Simulation summary

HSE06 gives a Cl substitutional on C next to a B substitutional on C in 4H-silicon carbide (4H polytype, charge -1, spin 1/2, on the hexagonal site of C and the quasi-cubic site of C, about C1 symmetry, nucleus: C with 4 Si at 1.83 to 1.90 Å, 1.83 Å from the atom with the most spin) an isotropic ¹³C hyperfine coupling constant of 24.8 MHz, a dipolar ¹³C hyperfine coupling constant T (A∥ = a_iso + 2T) of 2.49 MHz, a Voronoi atomic spin population ρ of 0.034 electrons, a net s-electron spin within the atom's projector augmented-wave sphere of 0.003 electrons and an integrated p spin density inside the atomic PAW sphere of 0.007 electrons.